## amorphous InGaZnO4 (cooled at 270 K/ps), O atom (neighbours Ga at 1.82 Å (which has 4 O), Zn at 1.92 Å (4 O), In at 2.06 Å (6 O); 2.37 Å from the defect) at interstitial H (charge 0; as H on metal; nearest metals Zn at 1.7 Å, Ga at 2.4 Å, Zn at 2.5 Å, Ga at 2.8 Å and In at 3.0 Å)
HSE06 on r2SCAN geometries results
remark: a learned potential made the glass; the structure isn't a minimum in HSE06; this form is never the stable one in HSE06
s-orbital spin population in the atom's PAW sphere: 0.005 electrons
p component of the local spin magnetization in the PAW sphere: 0.134 electrons

## amorphous Ga-Zn oxide (Ga:Zn = 1:1), Ga atom (neighbours O at 1.81, 1.81, 1.84 and 1.92 Å; nearest metal Zn at 2.90 Å; 3.27 Å from the defect) at an O vacancy (charge +1; the missing O was bonded to 1 Ga and 2 Zn; nearest metals Ga at 1.6 Å, Zn at 1.6 Å, Zn at 2.5 Å, Ga at 3.3 Å and Ga at 3.3 Å)
LAK on r2SCAN geometries results
remark: a learned potential made the glass; this form is never the stable one in HSE06
s-orbital spin population in the atom's PAW sphere: 0.002 electrons
p component of the local spin magnetization in the PAW sphere: 0.003 electrons
on-site d spin population (PAW sphere): 0.002 electrons

## amorphous multicomponent oxide with In, Ga and Zn cations in a mole ratio of 1:1:2, Zn atom (neighbours O at 1.87, 1.96, 1.99 and 2.01 Å; nearest metal Zn at 2.90 Å; 2.32 Å from the defect) at an O vacancy (charge +1; the missing O was bonded to 1 In, 1 Ga and 2 Zn; nearest metals In at 1.6 Å, Zn at 2.3 Å, Zn at 2.5 Å, Ga at 2.7 Å and Zn at 3.5 Å)
LAK on r2SCAN geometries results
remark: a learned potential made the glass; this form is never the stable one in HSE06
s-orbital spin population in the atom's PAW sphere: -0.002 electrons
p component of the local spin magnetization in the PAW sphere: -0.002 electrons
on-site d spin population (PAW sphere): 0.007 electrons

## amorphous In-Ga oxide (In:Ga = 2:1), In atom (neighbours O at 2.02, 2.10, 2.11, 2.20 and 2.27 Å; nearest metal Ga at 3.17 Å; 5.28 Å from the defect) at an O vacancy (charge +1; the missing O was bonded to 1 In and 2 Ga; nearest metals Ga at 2.1 Å, Ga at 2.5 Å, In at 2.6 Å, In at 3.3 Å and Ga at 3.3 Å)
r2SCAN results
remark: a learned potential made the glass; it may ionize in a larger cell; this form is never the stable one in HSE06
s-orbital spin population in the atom's PAW sphere: 0.008 electrons
p component of the local spin magnetization in the PAW sphere: 0.002 electrons
on-site d spin population (PAW sphere): 0.000 electrons

## amorphous ternary oxide containing gallium and zinc in a mole ratio of 1 to 5, Zn atom (neighbours O at 1.87, 1.91 and 2.00 Å; nearest metal Zn at 2.87 Å; 4.93 Å from the defect) at an O vacancy holding one H (charge 0; as H on metal; the missing O was bonded to 4 Zn; nearest metals Zn at 1.8 Å, Zn at 1.8 Å, Zn at 2.2 Å, Zn at 2.7 Å and Zn at 3.3 Å)
HSE06 on r2SCAN geometries results
remark: a learned potential made the glass; it may ionize in a larger cell; this form is never the stable one in HSE06
s-orbital spin population in the atom's PAW sphere: 0.003 electrons
p component of the local spin magnetization in the PAW sphere: 0.001 electrons
on-site d spin population (PAW sphere): 0.000 electrons

## amorphous ternary oxide containing indium and zinc in a mole ratio of 1 to 2, O atom (neighbours Zn at 1.95 Å (which has 4 O), Zn at 1.97 Å (4 O), In at 2.19 Å (6 O), In at 2.30 Å (6 O); 2.44 Å from the defect) at interstitial H (charge 0; as H on metal; nearest metals Zn at 1.7 Å, In at 2.4 Å, Zn at 2.8 Å, In at 2.9 Å and Zn at 3.1 Å)
LAK on r2SCAN geometries results
remark: a learned potential made the glass; the structure isn't a minimum in HSE06; this form is never the stable one in HSE06
s-orbital spin population in the atom's PAW sphere: 0.005 electrons
p component of the local spin magnetization in the PAW sphere: 0.157 electrons

## amorphous Ga-Zn oxide (Ga:Zn = 5:1), O atom (neighbours Ga at 1.84 Å (which has 4 O), Ga at 1.88 Å (3 O), Ga at 1.93 Å (5 O); 2.98 Å from the defect) at an O vacancy (charge +1; the missing O was bonded to 3 Ga; nearest metals Ga at 1.7 Å, Ga at 1.8 Å, Ga at 2.3 Å, Ga at 3.4 Å and Ga at 3.4 Å)
LAK on r2SCAN geometries results
remark: a learned potential made the glass; this form is never the stable one in HSE06
s-orbital spin population in the atom's PAW sphere: 0.008 electrons
p component of the local spin magnetization in the PAW sphere: 0.058 electrons

## non-crystalline Ga<sub>2</sub>O<sub>3</sub>, Ga atom (neighbours O at 1.85, 1.86, 1.88 and 1.90 Å; nearest metal Ga at 2.85 Å; 1.86 Å from the defect) at an O vacancy (charge +1; the missing O was bonded to 3 Ga; nearest metals Ga at 1.7 Å, Ga at 1.9 Å, Ga at 2.0 Å, Ga at 3.1 Å and Ga at 3.4 Å)
r2SCAN results
remark: a learned potential made the glass; this form is never the stable one in HSE06
s-orbital spin population in the atom's PAW sphere: 0.013 electrons
p component of the local spin magnetization in the PAW sphere: 0.010 electrons
on-site d spin population (PAW sphere): 0.007 electrons

## amorphous ternary oxide containing indium and gallium in a mole ratio of 1 to 2, Ga atom (neighbours O at 1.82, 1.88, 1.90 and 1.93 Å; H at 2.04 Å; nearest metal Ga at 2.87 Å; 2.04 Å from the defect) at interstitial H (charge 0; as H on metal; nearest metals Ga at 2.0 Å, Ga at 2.7 Å, Ga at 2.8 Å, Ga at 3.0 Å and Ga at 3.1 Å)
HSE06 on r2SCAN geometries results
remark: a learned potential made the glass; this form is never the stable one in HSE06
s-orbital spin population in the atom's PAW sphere: -0.006 electrons
p component of the local spin magnetization in the PAW sphere: 0.007 electrons
on-site d spin population (PAW sphere): 0.019 electrons

## amorphous ternary oxide containing gallium and zinc in a mole ratio of 2 to 1, O atom (neighbours Ga at 1.85 Å (which has 4 O), Ga at 1.89 Å (4 O), Ga at 1.89 Å (3 O); 3.06 Å from the defect) at an O vacancy holding one H (charge 0; as H on metal; the missing O was bonded to 3 Ga; nearest metals Ga at 1.6 Å, Ga at 2.1 Å, Ga at 2.1 Å, Zn at 3.4 Å and Ga at 3.5 Å)
LAK on r2SCAN geometries results
remark: a learned potential made the glass; this form is never the stable one in HSE06
s-orbital spin population in the atom's PAW sphere: 0.008 electrons
p component of the local spin magnetization in the PAW sphere: 0.045 electrons

## amorphous multicomponent oxide with In, Ga and Zn cations in a mole ratio of 3:2:1, In atom (neighbours O at 2.03, 2.11, 2.21 and 2.62 Å; nearest metal Ga at 3.37 Å; 1.85 Å from the defect) with the most spin in its sphere at an O vacancy (charge +1; the missing O was bonded to 2 In and 1 Ga; nearest metals In at 1.8 Å, In at 2.1 Å, Ga at 2.3 Å, In at 3.0 Å and Ga at 3.4 Å)
r2SCAN results
remark: a learned potential made the glass; it may ionize in a larger cell; this form is never the stable one in HSE06
s-orbital spin population in the atom's PAW sphere: 0.141 electrons
p component of the local spin magnetization in the PAW sphere: 0.087 electrons
on-site d spin population (PAW sphere): 0.000 electrons